chalcopyrite silver aluminum selenide (I4̄2d, tetragonal) | GGA-PBE | electron band mass: 0.13 mₑ
ordered CsMg₀.₅Cd₀.₅Br₃ (P6̄m2, hexagonal), (2+2) SL | vdW-DF-cx (remark: doubtful) | reciprocal of the direction-averaged inverse hole effective mass: 1.387 mₑ
ordered GaAs₀.₂₅P₀.₂₅Sb₀.₅ (P4̄m2, tetragonal), (1+1) SL | GGA-PBE (remark: doubtful) | elastic stiffness c44: 41.01 GPa | Voigt-Reuss-Hill Poisson ratio ν_VRH: 0.273 | empirically predicted hardness H_V: 4.366 GPa | polycrystalline longitudinal sound velocity: 4.296 km/s | S-wave velocity of the polycrystalline material: 2.401 km/s | Θ_D (elastic): 268.6 K
WS₂ (tungsten disulfide), nanosheet, double layer, interlayer rotation 180°, S at the W top site | LDA | ionization energy: 5.50 eV
ordered In₀.₂₅Ga₀.₂₅Al₀.₅N (P222₁, orthorhombic), (2+2) SL | GGA-PBE | crystal density: 5.047 g/cc | ⟨d_NN⟩: 1.952 Å | lattice parameter a: 4.605 Å | unit cell dimension b: 9.143 Å | c-axis lattice parameter: 4.603 Å | average distance between Ga and its 4 nearest neighbours: 2.003 Å
AuSn₂Sb₂ (Pban, orthorhombic), (2+2) SL | PET-OMAD-S (machine-learned potential) | E_form: -0.01 eV atom⁻¹
VCr (P4/nmm, tetragonal), (2+2) SL | PET-MAD-S 1.6 (machine-learned potential) | volume: 12.4 Å3/atom
AuCuPd (P2/m, monoclinic), (1+1) SL | EAM (force field) (remark: doubtful: it relaxed to a cell whose proportions differ from the given one's by over 8%) | polycrystalline shear modulus in the Voigt-Reuss-Hill approximation: 37.88 GPa | E_VRH: 105.3 GPa
GeSi₂ (I4₁/amd, tetragonal) | vdW-DF | E_form: 0.04 eV atom⁻¹
FePt2Cu (P4/mmm) | PW91 (remark: not the ground state; doubtful: it includes the strain energy of another functional's geometry) | E_form: -0.21 eV atom⁻¹
zincblende aluminum phosphide (F4̄3m, cubic) | GGA-PBE | lattice parameter a: 5.505 Å | crystal density: 2.307 g/cc | ⟨d_NN⟩: 2.384 Å | average distance between P and its 4 nearest neighbours: 2.384 Å [lab value: a = 5.45 Å (300 K), density = 2.4 g/cm³ (cubic, 300 K)]
ordered AlP₀.₅As₀.₅ (P4̄m2, tetragonal) | GGA-PBEsol | volume: 21.7 Å3/atom
Sr₂NbTiO₆ (P4/mmm, tetragonal) | GGA-PBEsol | E_form: -3.15 eV atom⁻¹
ordered Sn₀.₂₅Ge₀.₇₅S₀.₅Te₀.₅ (Pm, monoclinic) | rev-vdW-DF2 | average distance between Te and its 3 nearest neighbours: 2.844 Å
NiCuAl₂ (P4/mmm, tetragonal) | GGA-PBE | average DOS within approximately ±0.4 eV of the Fermi level: 0.240 states/eV per atom
CdInAlS₄, nanosheet, 180°-twisted bilayer with S directly above non-interfacial S | HSE06@PBE | calculated minimum direct band gap: 1.874 eV